Simulation summary

* Sr₃AlAs₃ [Cmce], electron transport: r2SCAN+SOC 900 K Seebeck coefficient when doped to 1e+18 carriers per cubic centimeter -591 μV K⁻¹, 900 K Seebeck coefficient when doped to 1e+19 carriers per cubic centimeter -396 μV K⁻¹, 900 K Seebeck coefficient when doped to 1e+20 carriers per cubic centimeter -214 μV K⁻¹, 900 K Seebeck coefficient when doped to 1e+21 carriers per cubic centimeter -83 μV K⁻¹
* alpha-AlF₃, hole-type charge carriers: HSE06+SOC (remark: The holes are so heavy that they may hop rather than move in bands, which the calculation assumes) 900 K Seebeck coefficient when doped to 1e+18 carriers per cubic centimeter 917 μV K⁻¹, 900 K Seebeck coefficient when doped to 1e+19 carriers per cubic centimeter 719 μV K⁻¹, 900 K Seebeck coefficient when doped to 1e+20 carriers per cubic centimeter 520 μV K⁻¹, 900 K Seebeck coefficient when doped to 1e+21 carriers per cubic centimeter 322 μV K⁻¹
* YCuSeS [P3m1], electron transport: HSE06+SOC 900 K Seebeck coefficient when doped to 1e+18 carriers per cubic centimeter -785 μV K⁻¹, 900 K Seebeck coefficient when doped to 1e+19 carriers per cubic centimeter -586 μV K⁻¹, 900 K Seebeck coefficient when doped to 1e+20 carriers per cubic centimeter -388 μV K⁻¹, 900 K Seebeck coefficient when doped to 1e+21 carriers per cubic centimeter -191 μV K⁻¹
* HgO [P3₂21], hole-type charge carriers: r2SCAN+SOC 900 K Seebeck coefficient when doped to 1e+18 carriers per cubic centimeter 814 μV K⁻¹, 900 K Seebeck coefficient when doped to 1e+19 carriers per cubic centimeter 621 μV K⁻¹, 900 K Seebeck coefficient when doped to 1e+20 carriers per cubic centimeter 423 μV K⁻¹, 900 K Seebeck coefficient when doped to 1e+21 carriers per cubic centimeter 228 μV K⁻¹